Calculated properties

Cu2CoBr4 in I-42m | r²SCAN | orientationally averaged effective hole mass (harmonic average) 1.107 m₀ | max. atomic spin moment m_s 2.472 μ_B
Zr2CoNi in #11 | PET-OMAD-S (machine-learned potential) (remark: without LO-TO splitting) | highest-frequency Γ mode without LO–TO splitting 222 cm^-1
Zn2Cd3SeS4 in Cm | GGA-PBEsol | B_0 65 GPa
Al2WO6 in #162 | AM05 | electron effective mass m* 1.54 m₀
RbLiSnCl6 in #149, biaxial ε_∥ = -0.8%, (0001) plane | GGA-PBEsol | cell volume per atom 29.3 Å³/atom
TiMoSi4 in C2/m | r²SCAN | ρ(300 K) 15.0 μΩ-cm
Ta4N3 in I4/mmm, +2.4% uniaxial strain along [001] | r²SCAN | electronic density of states near the Fermi level (within about 0.2 eV) 0.269 states/eV per atom | E_strained − E_unstrained 10.80 meV atom⁻¹ | σ (uniaxial, tension positive) 11.68 GPa
ordered SnS0.25Se0.75 in #166, uniaxial strain ∥ [1-100]: -3.6%, transverse dimensions constant | r²SCAN | average nearest-neighbor distance ⟨d_NN⟩ 2.899 Å | minimum distance from Sn to its nearest neighbors 2.841 Å | longest center-to-vertex distance in the Sn coordination polyhedron 2.987 Å